Calculated properties

compound, space group, system, theory, remark, result
TaGeSi(0001) slab, P3212, film 6.7 angstroms in thickness, DFT-PBE, doubtful, mean density of states in a window of roughly ±0.2 eV centred on EF 0.760 states/eV per atom
C49 titanium disilicide(001) slab, -, film 5.3 angstroms in thickness, DFT (LDA), -, mean density of states in a window of roughly ±0.2 eV centred on EF 0.505 states/eV per atom
TiVSi4(001) slab, P2/c, film 8.7 angstroms in thickness, DFT-PBE, -, mean density of states in a window of roughly ±0.2 eV centred on EF 0.579 states/eV per atom
ZrPt, -, "(001)-oriented slab, thickness ~8 Å, Si replacing the outermost Pt atoms", DFT-PBEsol, -, mean density of states in a window of roughly ±0.2 eV centred on EF 0.878 states/eV per atom
L12 PdNi3, Pm-3m, "(111) surface, 4.2 Å film", AM05, -, mean density of states in a window of roughly ±0.2 eV centred on EF 2.030 states/eV per atom; spin polarisation near the Fermi level -81.41 %; largest on-site spin moment 0.740 μB
modified-fluorite ruthenium dioxide(110) slab, -, film 6.8 angstroms in thickness, DFT-r2SCAN, -, mean density of states in a window of roughly ±0.2 eV centred on EF 0.568 states/eV per atom
silver, -, "(111)-oriented slab, thickness ~12 Å, Cu replacing the outermost Ag atoms", DFT-PBEsol, -, mean density of states in a window of roughly ±0.2 eV centred on EF 0.309 states/eV per atom
Ni2GeSi, -, "(100)-oriented slab, thickness ~9 Å, Pt replacing the outermost Ge atoms", RPBE, -, mean density of states in a window of roughly ±0.2 eV centred on EF 0.496 states/eV per atom